Simulation summary

Within ωB97X-D3(BJ), the gas-phase reaction HfCpCl3 + Si(OCH3)(OSiH3)3 → Hf(OSi(OSiH3)3)Cl3 + cyclo[CH(CH3)CHCHCHCH] (second reactant: a molecular model of a methoxy group; surface modeled: silica) is found to have a first reactant's reacting Hf–C bond length of 2.47 Å, a Mayer bond order of the first reactant's reacting hafnium–carbon bond of 1.82, a Hirshfeld charge of Hf in the first reactant of 0.56 e, a C–O interatomic distance for the bond undergoing reaction in the second reactant of 1.42 Å, a BO_Mayer(C–O) of the reacting bond in reactant 2 of 0.87 and a net atomic charge of C in the second reactant from Hirshfeld analysis of -0.02 e.

Within ωB97M-V//ωB97X-D3(BJ), the gas-phase ion-pair formation e⁻ + GaCl3(NMe3) → GaCl2(NMe3)⁺ + Cl⁻ + e⁻ (remark: not checked against measurements) is found to have an Eth (thermochemical, 0 K) of 7.28 eV.

An O atom (bonded to 2 In and 2 Zn; 2.83 Å from the defect) at an O vacancy holding two H (charge 0; as two H on metals; the missing O was bonded to 2 In and 1 Zn; nearest metals Zn at 1.9 Å, In at 2.0 Å, In at 2.1 Å, In at 3.1 Å and In at 3.4 Å) in amorphous In-Zn oxide (In:Zn = 1:1) was studied in HSE06 on r2SCAN geometries (remark: such values missed their lab check; a learned potential made the glass; includes a lasting rearrangement of the glass), where its ¹⁷O quadrupole coupling constant (C_Q) equals 2.75 MHz.

Within RPBE//r2SCAN+rVV10, Co(CO)3(NO) adsorbed on bare Cu(111) (0.88 nm² cell) (remark: not checked against measurements) is found to have a molecular adsorption energy, E(surface + molecule) − E(surface) − E(molecule) of 1.15 eV.